Compound & Space group & Functional & Remark & net magnetization [Bohr magnetons per atom] \\
\hline
Au1 Mn1 P1 Ti1 & P2$_{1}$/m, No. 11 & r²SCAN+rVV10 & the magnetic order is undecided & 0.6 \\
Bi2 Sb4 Te3 & P-3m1, No. 164 & r²SCAN+rVV10 & - & 0.0 \\
Ga1 Li1 Si2 & Imm2, No. 44 & r2SCAN & - & 0.0 \\
Ba1 Te4 Ti2 & P2/m, No. 10 & optB88-vdW & the magnetic order is undecided & 0.3 \\
NaIn3Al4Se8 & P1 & r²SCAN+rVV10 & - & 0.0 \\
As1 In2 Se6 V1 & P1, No. 1 & r²SCAN+rVV10 & the magnetic order is undecided & 0.1 \\
Cu3PdSbSe5 & P3m1 & r²SCAN+rVV10 & - & 0.0 \\
Fe1 O4 V1 & Cc, No. 9 & r²SCANh & - & 0.0 \\
Nb2 Sb1 Ti3 & P-3m1, No. 164 & r2SCAN & the magnetic order is undecided & 0.0 \\
Ca3Al2As4 & C2/c & r²SCAN+rVV10 & - & 0.0 \\
Ca1 Co1 Cr1 Se6 V1 & Cm, No. 8 & r2SCAN & the magnetic order is undecided & 0.4 \\
O1 Se1 V1 & P2$_{1}$/c, No. 14 & r²SCAN+rVV10 & the magnetic order is undecided & 0.3 \\
Sr2LaSi & Cmcm & r2SCAN & the magnetic order is undecided & 0.1 \\
B1 Fe1 O4 Sr1 & Pnma, No. 62 & r²SCAN+U & - & 0.0 \\
C2 Li2 Mn1 O8 & C2/c, No. 15 & r²SCAN+U & - & 0.0 \\
Ac8Ru4O19 & P-4 & r2SCAN & - & 0.0 \\